Simulation summary

HSE06 gives the (010) surface of Ag2HgSnS3Te in Cm, #8 (thickness t = 12.3 Å) a calculated band gap of 1.65 eV.

HSE03+SOC gives the (10-10) surface of KRhTe2 in P-3m1, #164 (thickness t = 10.6 Å) a calculated band gap of 0.18 eV.

r²SCAN predicts that a slab model of the (110) surface of yttrium disilicide (around 8 angstroms thick, outermost yttrium swapped out for lutetium) has a calculated band gap of 0.00 eV.

r2SCAN+rVV10 gives the (001) surface of Ti5Co6Ni in Immm (11.8 Å film) a calculated band gap of 0.00 eV.

r2SCAN+D3(BJ) predicts that SiSSe in P21/c, #14 has a calculated band gap of 3.12 eV.

TM predicts that Au3Sn3Bi in R-3, #148 has a calculated band gap of 0.00 eV.

MS-B86bl gives Hf3RhAu2Al3 in P-62m a calculated band gap of 0.00 eV.

HISS gives ordered Sc3AsSe0.5S0.5 in Pm, #6 a calculated band gap of 0.00 eV.

vdW-DF3-opt2 predicts that Ta3In in Pm-3n has a calculated band gap of 0.00 eV.

r2SCAN+SOC gives Pd6Au5Ag in P2/m, #10 a calculated band gap of 0.00 eV.

HSE06 gives Mn3Fe4 in C2/m, #12 a calculated band gap of 0.00 eV.

r2SCAN+SOC gives the (11-20) surface of BaCu2Si in P63/mmc, #194 (thickness t = 10.3 Å) a calculated band gap of 0.00 eV.